Simulation summary

| compound | space group | case | theory | remark | He height above the topmost host atom [Å] |
|---|---|---|---|---|---|
| cubic molybdenum | #229 | decohesion at a (100) layer of interstitial helium atoms, 2.52 He atoms/nm² (1 per 4 primitive surface cells), charge-neutral supercell, cleaved between atomic layers 1.58 Å apart, He on the relaxed cleavage surface | r2SCAN meta-GGA | r2SCAN probably overstates the clean faces' magnetism; the height means little; the guest has left the surface | 5.77 |